We ran RPBE//rev-vdW-DF2 on the reaction Ru(CH3C(O)CC(CH3)O)(acac)* → Ru(acac)* + CH3C(O)CC(CH3)O* on Ru/Si-terminated CsCl-type RuSi(110) (acac: acetylacetonate) (remark: the saddle has no imaginary mode on a rigid slab) and found that its activation barrier from the adsorbed reactant is 0.81 eV.

When a free-standing 0.92 nm diameter [111] nanowire of Ir (space group Fm-3m) (31 atoms per repeat, 300 K, current along the wire) is calculated with r2SCAN meta-GGA (remark: not checked against measurements; a lower magnetic state may have been missed; magnetic here, unlike the bulk, perhaps spuriously; functionals differ widely on its moments), the ballistic conductance is 5.94 G₀, the ballistic conductance per cross-sectional area is 0.693 ×10¹⁵ S/m², the ratio to the bulk's ballistic conductance per area is 0.367, the ratio to the bulk's conductivity (at the same constant relaxation time) is 0.142 and the share of the ballistic conductance in the majority spin channel is 57 %.

We ran ωB97X-D3(BJ) on the gas-phase abstraction Si(CH3)3(N(CH3)2) + H → Si(CH3)3(N(CH2)(CH3)) + H2 and found that its reaction entropy at 298 K and 1 bar is 26.3 J/(mol K) and its zero-point contribution to the reaction enthalpy is -9.5 kJ/mol.

When anatase TiO2 co-doped with 2 In substituting for Ti and 2 interstitial Li per 8 formula units (relaxed to zero stress, lowest-energy configuration sampled, SG P1) is calculated with GGA-PBEsol (remark: not checked against measurements), the lowest zone-center optical phonon (26-atom cell, no LO-TO splitting) is 70 cm-1 and the highest zone-center optical phonon (26-atom cell, no LO-TO splitting) is 792 cm-1.

We ran transition-state theory on r²SCAN+rVV10 on the reaction PH3(g) → PH2* + H* (dissociative adsorption) at the two atoms of one dimer (bare Si and bare Si) on clean Si(001)-2×1 with one P atom at the nearest top-layer site of the same type, not bonded to the site (in-plane supercell area 2.36 nm²) (remark: this method missed its lab check on barriers; the adsorbed state is at another site) and found that its log10 of the rate constant of crossing the barrier in s⁻¹ (from the adsorbed state, 400 °C) is 7.3, its log10 of the rate constant of crossing the barrier in s⁻¹ (from the adsorbed state, 600 °C) is 8.5, its log10 of the rate constant of crossing the barrier in s⁻¹ (from the adsorbed state, 800 °C) is 9.3 and its log10 of the rate constant of crossing the barrier in s⁻¹ (from the adsorbed state, 1000 °C) is 9.8.

We ran r2SCAN meta-GGA on silicon (Si) (space group #227) (pure shear stress on the (111) plane in the [1-10] direction) and found that its volume change (at 21% shear strain) is -1.6 %, its volume change (at 24.5% shear strain) is -2.3 %, its volume change (at 28% shear strain) is -3.1 %, its volume change (at 31.5% shear strain) is -4.0 % and its volume change (at 35% shear strain) is -5.1 %.

When an O atom (bonded to 3 In; 3.11 Å from the defect) at an O vacancy (charge 0; the missing O was bonded to 2 In and 2 Ga; nearest metals Ga at 1.7 Å, In at 1.8 Å, In at 2.4 Å, Ga at 2.5 Å and In at 3.3 Å) in InGaZnO4 in a low-density amorphous state at 5.53 g/cm³ is calculated with r2SCAN meta-GGA (remark: not checked against measurements; a learned potential made the glass; with the core hole its sign may differ), the initial-state O 1s binding-energy shift (relative to its element's mean in the defect-free film) is -0.18 eV and the initial-state O 1s binding-energy shift (relative to the same atom without the defect) is 0.08 eV.

When As on Si's site in β-Si3N4 (space group P63/m) (net spin 1 μB at charge 0 and 0 μB at charge -1, in a metastable form at charge 0) is calculated with DD-r²SCAN (remark: it has rearranged away from the named sites; one charge is never the lowest (negative U); from an extrapolated curve; such barriers missed their lab check, and real ones can be far lower), the classical capture barrier from the configuration-coordinate curves (hole capture at charge -1) is 0.64 eV.

When an O atom (bonded to 1 In, 1 Ga and 1 Zn; 2.72 Å from the defect) at interstitial H (charge +1; as a hydroxyl; nearest metals Zn at 2.5 Å, In at 2.6 Å, In at 2.7 Å, In at 2.9 Å and In at 3.2 Å) in amorphous In-Ga-Zn-O (In:Ga:Zn = 2:1:1) is calculated with LAK on r²SCAN geometries (remark: such values missed their lab check; a learned potential made the glass), the quadrupole coupling C_Q of ¹⁷O is 3.96 MHz.

When the reaction cyclo[CH2CH2CHCHCH]* → CpH* + H* on Si-terminated HfSi(210) (axes b < c < a) is calculated with harmonic transition-state theory on rev-vdW-DF2 (remark: this method missed its lab check on barriers), the log10 of the forward rate constant in s⁻¹ (200 °C) is 7.6, the log10 of the forward rate constant in s⁻¹ (300 °C) is 8.6, the log10 of the forward rate constant in s⁻¹ (400 °C) is 9.3 and the log10 of the backward rate constant in s⁻¹ (300 °C, per site at unit coverages) is 8.2.

We ran GGA-PBEsol on the fcc Au Σ9 (221)[1-10] symmetric tilt GB (remark: the same calculation in r2SCAN missed its lab check) and found that its grain boundary energy is 0.422 J/m².

When a surface O atom (bonded to H and 2 Al; donating an H bond to O; 2.5 Å below the adsorbate-free surface's top heavy atom) beside intact adsorbed InCl3 on amorphous Al2O3 bearing 7.2 OH groups per square nanometer (surface concentration Γ = 0.90 nm⁻²) is calculated with r²SCAN+rVV10 (remark: one small patch, and a learned potential made the glass; the surface is metastable, as it has a lower form; a bond of the surface opens), the bond length O-H is 1.00 Å, the shortest bond length O-Al is 1.79 Å, the longest bond length O-Al is 1.80 Å and the hydrogen-bond length from H to its acceptor (donated to O) is 1.74 Å.

When an added F atom (bonded to 1 Si at 1.59 Å; at the interface) at a Si dangling bond (backed by two Si and one O) with added F (charge 0; 0.7 Å into the Si from the interface) in a stack of SiO2 on Si(001) is calculated with PBEsol ΔSCF on HSE06 geometries (remark: atoms' shifts narrowly missed their lab check; one small model of the interface), the core-level F 1s binding energy (from the valence band maximum of Si, calibrated to one measured line) is 685.69 eV.

We ran r²SCAN+rVV10 on the etch step (*O)2SiF2 + PF3(g) → (*O)SiF3 + *OPF2 (PF3 breaking the Si-O back bond; once the site has reacted with 1 HF) on amorphous SiO2 surface bearing 4.1 OH per square nanometer (at the Si atom initially bonded to two F (1.57, 1.58 Å) and two O (1.60, 1.61 Å), 1.61 Å bond cleaved, 1.45 nm² surface cell) (remark: one patch of a glass that a learned potential made; one site of one small amorphous model; the surface is metastable, as it has a lower form; charges from the smooth valence density) and found that its Bader charge of the reacting Si atom at the transition state is 3.29 e, its Bader charge of the reacting O atom at the transition state is -1.52 e, its Bader charge of the reacting P atom at the transition state is 2.24 e and its Bader charge of the reacting F atom at the transition state is -0.82 e.

When a Ga atom (bonded to 5 O; 3.66 Å from the defect) at interstitial H (charge -1; as a hydroxyl; nearest metals Ga at 2.4 Å, Ga at 2.6 Å, Ga at 2.6 Å, Ga at 2.8 Å and Zn at 2.8 Å) in amorphous Ga-Zn-O with Ga:Zn = 5:1 is calculated with LAK on r²SCAN geometries (remark: such values missed their lab check; a learned potential made the glass; it may ionize in a larger cell; metals trap two of the electrons, and in HSE06 such forms are almost never as stable as charge +1; includes a lasting rearrangement of the glass), the quadrupole coupling C_Q of ⁷¹Ga is 18.3 MHz.

When a vacancy of Te beside a vacancy of Te across the layer in free-standing monolayer 2H-WTe2 is calculated with r²SCAN+rVV10 (remark: such values missed their lab check), the transition level above valence band (0/-1) is 1.16 eV, the transition level below conduction band (0/-1) is 0.02 eV, the transition level relative to the vacuum level (0/-1) is -3.72 eV, the transition level above valence band (-1/-2) is 1.65 eV, the transition level below conduction band (-1/-2) is -0.48 eV and the transition level relative to the vacuum level (-1/-2) is -3.23 eV.

When the reaction Ge2H6(g) → GeH3* + GeH3* (dissociative adsorption) at the two atoms of one dimer (bare Ge and bare Ge) on otherwise H-covered Ge(001)-2×1 (2.56 nm² cell) is calculated with RPBE//r²SCAN+rVV10 (remark: r2SCAN+rVV10 missed its lab check on barriers; other bonds change too; the product isn't quite the equation's), the reverse barrier is 0.75 eV.

When a Zn atom (bonded to 5 O and 1 H; to 5 O without the defect; 1.98 Å from the defect) at interstitial H (charge -1; as H on metal; nearest metals In at 1.8 Å, Zn at 2.0 Å, In at 2.8 Å, Ga at 2.9 Å and Zn at 3.2 Å) in amorphous In-Ga-Zn-O (In:Ga:Zn = 1:3:2) is calculated with HSE06 on r²SCAN geometries (remark: such values missed their lab check; a learned potential made the glass; usually not the lowest form at this charge), the quadrupole coupling C_Q of ⁶⁷Zn is -15.4 MHz.

We ran optB86b-vdW on a 5-layer stack of WS2 in AbA BcB CaC AcA CaC stacking (stacking listed bottom to top, anions in uppercase) (remark: not checked against measurements) and found that its valence band maximum relative to the vacuum above is -5.352 eV and its conduction band minimum relative to the vacuum above is -4.255 eV.

We ran HSE06 hybrid DFT on the point defect Li_Ga in gallium arsenide (GaAs) (lowest-energy configuration for each charge state) and found that its relaxation volume (charge -2, Fermi level at the valence band top) is -0.2 Å³, its relaxation volume (charge -2, Fermi level at the conduction band bottom) is -37.7 Å³, its slope of the formation energy with tensile biaxial strain in the (001) plane (charge -2, Fermi level at the valence band top) is 1 meV/% and its slope of the formation energy with tensile strain under uniaxial stress along [110] (charge -2, Fermi level at the valence band top) is 1 meV/%.

We ran GGA-PBEsol on Ti-doped monoclinic HfO2 (P21/c) with 6.25% of cation sites substituted (polar-phase (001) in-plane lattice, ε_∥ = 0%, this phase in its lowest-energy epitaxial orientation, single quasirandom Hf30Ti2O64 supercell) (remark: not checked against measurements) and found that its calculated band gap (counting any defect levels) is 3.04 eV.

We ran optB88-vdW//rev-vdW-DF2 on Mo(N(CH3)2)4 adsorbed on Mo(110) precovered with 11.4 Si per nm² (slab cell with a surface area of 1.75 nm²) (remark: the same calculation in rev-vdW-DF2 missed its lab check on clean surfaces; includes a transfer of charge that depends on the cell, and is probably overstated; an adsorbed state may be short-lived; it binds differently on the clean surface) and found that its change in adsorption energy from the clean surface (positive if weaker) is 2.33 eV.

We ran ωB97M-V/C-PCM//B3LYP-D4 on the aqueous reaction with reactants HF and SiF3(CH2SiH3) and products SiH3(CH3) and SiF4 (in pure water, 1 M undissociated molecules, continuum solvation only) (remark: checked against only a few measurements) and found that its Gibbs energy of reaction at 25 °C is -98.2 kJ/mol.

We ran PBEsol ΔSCF on r²SCAN+rVV10 geometries on an O atom (bonded to 3 Ru of the surface; one of 2 alike) of reacted O2 (split into 2 × O (on Ru)) on (2×2)-O/Ru(0001) (0.25 ML, hcp hollow) (surface concentration Γ = 0.99 nm⁻²) (remark: not checked against measurements; other products may be lower) and found that its core-level O 1s binding-energy shift (relative to O bonded to 2 H in gaseous H2O, after adding the adsorbate-free surface's work function) is -4.35 eV.